Simulation summary

crystal  space group  theory  vacuum work function [eV]
SrRuSi2(102) surface  P21/m, No. 11  r²SCAN  3.6